DFT results

formula; space group; case; functional; remark; result
zinc-blende Ge0.5Si0.5; -; Ge-site Zn, ordered approximant, net defect charge -2 e, e-ph scattering omitted; PBEsol (partly with r²SCAN force constants) + T-matrix and Boltzmann transport; "the same calculation in r2SCAN missed its lab check on dopants that give free carriers; the real, disordered material conducts heat much less well"; "concentration of defects at which the phonon thermal conductivity at 300 K falls by 10% 1.9e+19 cm⁻³; concentration of defects at which the phonon thermal conductivity at 300 K falls by 50% 3.1e+20 cm⁻³"
IGZO; R3m; Zn-site Nb, orientationally averaged, ordered configuration, +3 charge state, without scattering by free carriers; HSE06 (partly with r²SCAN force constants) + T-matrix and Boltzmann transport; "the same calculation in r2SCAN missed its lab check on dopants that give free carriers; the defect's scattering is probably a little low; the real, disordered material conducts heat much less well"; "concentration of defects at which the phonon thermal conductivity at 300 K falls by 10% 1.6e+19 cm⁻³; concentration of defects at which the phonon thermal conductivity at 300 K falls by 50% 3.8e+20 cm⁻³"
gallium(III) phosphide; -; P-site C, -1 charge state, excluding phonon scattering by free carriers; HSE06 (partly with r²SCAN force constants) + T-matrix and Boltzmann transport; "the same calculation in r2SCAN missed its lab check on dopants that give free carriers; the defect's scattering is probably a little low"; "concentration of defects at which the phonon thermal conductivity at 300 K falls by 10% 2.8e+19 cm⁻³; concentration of defects at which the phonon thermal conductivity at 300 K falls by 50% 4.1e+20 cm⁻³"
zinc-blende boron monophosphide; F-43m; P-site O, charge state -1, off-center O, free-carrier scattering neglected; PBEsol (partly with r²SCAN force constants) + T-matrix and Boltzmann transport; "the same calculation in r2SCAN missed its lab check on dopants that give free carriers; from a small supercell, whose images affect the defect strongly"; "concentration of defects at which the phonon thermal conductivity at 300 K falls by 10% 1.5e+18 cm⁻³; concentration of defects at which the phonon thermal conductivity at 300 K falls by 50% 2.6e+19 cm⁻³"
α-gallia; -; Ga-site B, neutral charge state, relaxed off-site B, orientation-averaged; HSE06 (partly with r²SCAN force constants) + T-matrix and Boltzmann transport; "the same calculation in r2SCAN missed its lab check; the change in the bonds probably reaches beyond the atoms calculated"; "concentration of defects at which the phonon thermal conductivity at 300 K falls by 10% 5.6e+19 cm⁻³; concentration of defects at which the phonon thermal conductivity at 300 K falls by 50% 9.8e+20 cm⁻³"
monoclinic zirconium oxide; -; Zr-site Sn, neutral charge state, isotropic average; PBEsol (partly with r²SCAN force constants) + T-matrix and Boltzmann transport; "the same calculation in r2SCAN missed its lab check; the host's anharmonic force constants fit less well than usual"; concentration of defects at which the phonon thermal conductivity at 300 K falls by 10% 1.9e+20 cm⁻³
wurtzite AlN; P63mc; As on N's site, charge +2, 2 unpaired electrons, no free-carrier scattering, averaged over directions; HSE06 (partly with r²SCAN force constants) + T-matrix and Boltzmann transport; "the same calculation in r2SCAN missed its lab check on dopants that give free carriers; the defect's scattering is probably a little low; leaves out scattering by the defect's spin or reorientation; rough, as its electronic state depends on the k-points"; "concentration of defects at which the phonon thermal conductivity at 300 K falls by 10% 1.1e+18 cm⁻³; concentration of defects at which the phonon thermal conductivity at 300 K falls by 50% 2.1e+19 cm⁻³"
4H-carborundum; P63mc; C-site Mg, 4H, C k site, charge state +2, 2 unpaired electrons, off-site Mg, free-carrier scattering neglected, directionally averaged; PBEsol (partly with r²SCAN force constants) + T-matrix and Boltzmann transport; "the same calculation in r2SCAN missed its lab check on dopants that give free carriers; the defect's scattering is probably a little low; leaves out scattering by the defect's spin or reorientation; may not be converged in the phonon mesh; from a small supercell, whose images affect the defect strongly"; "concentration of defects at which the phonon thermal conductivity at 300 K falls by 10% 2.3e+18 cm⁻³; concentration of defects at which the phonon thermal conductivity at 300 K falls by 50% 3.6e+19 cm⁻³"
gallium(III) arsenide; -; Ga-site Re, zero net charge; PBEsol (partly with r²SCAN force constants) + T-matrix and Boltzmann transport; "the same calculation in r2SCAN missed its lab check; from a small supercell, whose images affect the defect strongly"; "concentration of defects at which the phonon thermal conductivity at 300 K falls by 10% 1.6e+19 cm⁻³; concentration of defects at which the phonon thermal conductivity at 300 K falls by 50% 2.6e+20 cm⁻³"
zinc-blende AlP; F-43m; Be on Al's site, charge -1, no free-carrier scattering; r²SCAN + T-matrix and Boltzmann transport; "this method missed its lab check on dopants that give free carriers; the defect's scattering is probably a little low"; "concentration of defects at which the phonon thermal conductivity at 300 K falls by 10% 3.3e+19 cm⁻³; concentration of defects at which the phonon thermal conductivity at 300 K falls by 50% 6.1e+20 cm⁻³"
beta-Si3N4; P63/m; In on Si's site, charge -1, no free-carrier scattering, averaged over directions; r²SCAN + T-matrix and Boltzmann transport; "this method missed its lab check on dopants that give free carriers; the defect's scattering is probably a little low; may not be converged in the phonon mesh; this method makes the pure crystal's conductivity far too high; a defect's relative effect may be much too large"; "concentration of defects at which the phonon thermal conductivity at 300 K falls by 10% 1.8e+18 cm⁻³; concentration of defects at which the phonon thermal conductivity at 300 K falls by 50% 3.1e+19 cm⁻³"
cubic boron monoarsenide; -; B-site Si, +1 charge state, excluding phonon scattering by free carriers; r²SCAN + T-matrix and Boltzmann transport; this method missed its lab check on dopants that give free carriers; "concentration of defects at which the phonon thermal conductivity at 300 K falls by 10% 1.2e+18 cm⁻³; concentration of defects at which the phonon thermal conductivity at 300 K falls by 50% 1.5e+19 cm⁻³"
gallium(III) nitride; -; Ga-site Au, q = +1, 3 unpaired e⁻, directional avg., excl. free-carrier scattering; PBEsol (partly with r²SCAN force constants) + T-matrix and Boltzmann transport; "the same calculation in r2SCAN missed its lab check on dopants that give free carriers; the defect's scattering is probably a little low; leaves out scattering by the defect's spin or reorientation; from a small supercell, whose images affect the defect strongly"; "concentration of defects at which the phonon thermal conductivity at 300 K falls by 10% 2.1e+18 cm⁻³; concentration of defects at which the phonon thermal conductivity at 300 K falls by 50% 5.1e+19 cm⁻³"
bixbyite indium sesquioxide; -; O-site N, zero net charge, N↑ − N↓ = 1; PBEsol (partly with r²SCAN force constants) + T-matrix and Boltzmann transport; "the same calculation in r2SCAN missed its lab check; leaves out scattering by the defect's spin or reorientation"; concentration of defects at which the phonon thermal conductivity at 300 K falls by 10% 1.4e+20 cm⁻³
wurtzite InN; P63mc; interstitial H, charge +1, no free-carrier scattering, averaged over directions; r²SCAN + T-matrix and Boltzmann transport; "this method missed its lab check on dopants that give free carriers; the defect's scattering is probably a little low; rough, as an atom is too loosely held to be harmonic"; "concentration of defects at which the phonon thermal conductivity at 300 K falls by 10% 9.1e+18 cm⁻³; concentration of defects at which the phonon thermal conductivity at 300 K falls by 50% 1.3e+20 cm⁻³"
cubic diamond (carbon); -; Ga on a lattice site, -1 charge state, excluding phonon scattering by free carriers; r²SCAN + T-matrix and Boltzmann transport; this method missed its lab check on dopants that give free carriers; "concentration of defects at which the phonon thermal conductivity at 300 K falls by 10% 1.4e+18 cm⁻³; concentration of defects at which the phonon thermal conductivity at 300 K falls by 50% 2.2e+19 cm⁻³"
zinc-blende InP; F-43m; Mn on In's site, charge -1, 5 unpaired electrons, no free-carrier scattering; HSE06 (partly with r²SCAN force constants) + T-matrix and Boltzmann transport; "the same calculation in r2SCAN missed its lab check on dopants that give free carriers; the defect's scattering is probably a little low; leaves out scattering by the defect's spin or reorientation; the change in the bonds probably reaches beyond the atoms calculated"; "concentration of defects at which the phonon thermal conductivity at 300 K falls by 10% 1e+19 cm⁻³; concentration of defects at which the phonon thermal conductivity at 300 K falls by 50% 1.4e+20 cm⁻³"
elemental silicon; -; Zn on a lattice site, neutral defect with 2 unpaired electrons; r²SCAN + T-matrix and Boltzmann transport; "this method missed its lab check; leaves out scattering by the defect's spin or reorientation; rough, as its electronic state depends on the k-points; sensitive to a small gap between the defect's levels"; "concentration of defects at which the phonon thermal conductivity at 300 K falls by 10% 3.3e+18 cm⁻³; concentration of defects at which the phonon thermal conductivity at 300 K falls by 50% 6.4e+19 cm⁻³"
magnesia; -; N interstitial, -1 charge state, excluding phonon scattering by free carriers; r²SCAN + T-matrix and Boltzmann transport; "this method missed its lab check on dopants that give free carriers; the defect's scattering is probably a little low; rough, as an atom is too loosely held to be harmonic"; "concentration of defects at which the phonon thermal conductivity at 300 K falls by 10% 1.5e+19 cm⁻³; concentration of defects at which the phonon thermal conductivity at 300 K falls by 50% 2.2e+20 cm⁻³"
zinc(II) oxide; -; Zn-site Bi, charge state +1, free-carrier scattering neglected, directionally averaged; PBEsol (partly with r²SCAN force constants) + T-matrix and Boltzmann transport; "the same calculation in r2SCAN missed its lab check on dopants that give free carriers; the defect's scattering is probably a little low"; "concentration of defects at which the phonon thermal conductivity at 300 K falls by 10% 4.1e+18 cm⁻³; concentration of defects at which the phonon thermal conductivity at 300 K falls by 50% 9.9e+19 cm⁻³"
aluminium antimonide; -; Al-site Si, +1 charge state, excluding phonon scattering by free carriers; r²SCAN + T-matrix and Boltzmann transport; "this method missed its lab check on dopants that give free carriers; the defect's scattering is probably a little low"; "concentration of defects at which the phonon thermal conductivity at 300 K falls by 10% 3e+19 cm⁻³; concentration of defects at which the phonon thermal conductivity at 300 K falls by 50% 5.5e+20 cm⁻³"